DFT results

Crystal; Symmetry; Case; Theory; Computed Eg [eV]
IrLa₄S₂Se; No. 10; -; HSE06; 0.00
Al₄As₃B₂N₂P; No. 1; under 10 GPa pressure; LDA; 0.00
Pt₄S₇Se₃Sn; No. 156; under 3 GPa pressure; OFR2; 0.00
Al₅InN₆; No. 156; -3% biaxial (0001) strain at constant perpendicular cell length; LDA; 1.29
Ga2B4N5P; P3m1; -; HSE06; 0.00
Cr₂FeO₈Sr; No. 164; +1% [112̄0] uniaxial strain; LDA; 0.00
Sc2TiN3; I4/mmm; -; TM; 0.00
RbBe4As3; P4/mmm; -; HSE06; 1.08